Calculated properties

## Co4NbTa [P63mc], spins ferromagnetic
WC results
remark: doubtful: it includes the strain energy of another functional's geometry
formation energy: -0.23 eV per atom

## GeTa4C4Sn [I-4]
DFT (LDA) results
remark: doubtful: it includes the strain energy of another functional's geometry
formation energy: 0.46 eV per atom

## Cs2TlCl5 [I4mm]
WC results
remark: doubtful: it includes the strain energy of another functional's geometry
formation energy: -1.44 eV per atom

## V2CrIr9 [P4/mmm]
DFT-PBEsol results
formation energy: -0.39 eV per atom

## In3CdZn2Ba6 [Immm]
optB88-vdW results
remark: doubtful: it includes the strain energy of another functional's geometry
formation energy: -0.43 eV per atom

## SnRh [C2/m]
DFT-PBEsol results
formation energy: -0.44 eV per atom

## CoWSc [Imma]
DFT-PBEsol results
formation energy: -0.14 eV per atom

## Sn7C2Si5 [R3m]
DFT-r2SCAN results
formation energy: 0.47 eV per atom

## InAu2Ti [P4/mmm]
DFT-r2SCAN results
formation energy: -0.35 eV per atom

## Y6Sc2O [Fm-3m]
MACE-MPA-0 (machine-learned potential) results
formation energy: -0.64 eV per atom

## BiBa4O6 [R-3c]
BLYP results
remark: doubtful: it includes the strain energy of another functional's geometry
formation energy: -2.37 eV per atom

## Sr2AuGa [R3m]
PET-OMat-S (machine-learned potential) results
formation energy: -0.54 eV per atom

## FeNaRb2Br6 [Fm-3m]
PET-OMat-S (machine-learned potential) results
remark: not the ground state
formation energy: -1.32 eV per atom

## GaInRh4Fe2 [P4/mmm]
SevenNet-l3i5 (machine-learned potential) results
formation energy: -0.36 eV per atom

## SnRbCsI6 [P4/nmm]
PET-OMat-S (machine-learned potential) results
formation energy: -1.03 eV per atom

## Ru3CoW [Cm]
RPA@r2SCAN results
formation energy: 0.09 eV per atom

## MoNa3O4 [I-42m]
DFT-PBEsol results
formation energy: -1.84 eV per atom

## WZnN2 [P63mc]
LAK results
remark: doubtful: it includes the strain energy of another functional's geometry
formation energy: -0.39 eV per atom

## BaCrPO6 [P312]
DFT-PBEsol results
formation energy: -2.31 eV per atom

## GaInCu2Pt4 [I4/mmm]
PET-OMat-S (machine-learned potential) results
formation energy: -0.40 eV per atom

## WInLaO6 [P312]
DFT-HSE06 results
formation energy: -2.46 eV per atom

## BiAgTe2 [R3m]
PET-MAD-S 1.6 (machine-learned potential) results
formation energy: -0.04 eV per atom

## NiPd2Fe [P2/m]
PET-OMat-S (machine-learned potential) results
formation energy: -0.01 eV per atom

## GaYB2O6 [R-3]
mBEEF results
formation energy: -2.89 eV per atom